Computed values

Formula, Symmetry, System, Theory, Density of states within about 0.2 eV of the Fermi energy [states/eV per atom], Average electron speed at the Fermi level [10⁵ m/s]
HfCu3, Pm-3m, constrained to the VCu3 lattice, rVV10, 1.023, 3.256